Calculated properties

GeSiO4 (Cmmm), under -1.5% of biaxial strain in the (001) plane ({001} on the underlying tetragonal axes); PBE0@PBE; theoretical widest band gap in the vicinity of the Fermi level: 5.942 eV; theoretical energy separation between the highest filled and lowest empty states: 5.942 eV
ordered Sn2.5Ge0.5N4 (Pm); SevenNet-l3i5 (machine-learned potential); ΔEf: 0.23 eV per atom
Fe3C2 (I4/mmm); SevenNet-l3i5 (machine-learned potential) (remark: doubtful: it relaxed to a cell whose proportions differ from the given one's by over 8%); ΔEf: 0.18 eV per atom
wurtzite InSb (P63mc), (11-20) surface, 6.9 Å film; PBE; E_vac − E_VBM: 4.86 eV [observed: InSb (F-43m): ionisation energy = 4.77 eV (photothreshold)]
ordered Mg0.5Cd0.5S0.5Te0.375Se0.125 (Imm2); r2SCAN+rVV10; average electron effective mass: 0.20 m_e
TaSi (P63/mmc), (0001) facet, 9.8 Å slab; r²SCAN; theoretical energy gap: 0.00 eV
CaSnTa2O7 (Imma); PBEsol; average electron effective mass: 0.79 m_e
ordered InSe0.75S0.25 (Pmn21), ultrathin sheet, 2 layers thick; HSE06@PBE; theoretical minimum direct band gap: 1.814 eV
alpha-cristobalite SiO2 (P41212), (001) surface, 6.9 Å film; PBE (remark: doubtful: it includes the strain energy of another functional's geometry); specific surface energy: 2.09 J/m² [observed: SiO2 (phase not stated): mean surface energy = 0.287 J/m² (surface free energy in vacuo)]
NbCrP (Pnma), (001) surface, 3.7 Å film; r²SCAN; electron work function: 4.05 eV
NbW (Cmmm), (100) facet, 8.0 Å slab; SevenNet-0 (machine-learned potential); specific surface energy: 3.35 J/m²
Nb6AlSn (Pm-3); r²SCAN; mass per unit volume: 8.111 g cm⁻³; nearest-neighbor distance averaged over all atoms: 2.629 angstrom; cell length a: 5.241 angstrom; mean separation ⟨d⟩ between aluminum and its 12 closest neighbors: 2.910 angstrom; mean separation ⟨d⟩ between tin and its 12 closest neighbors: 2.950 angstrom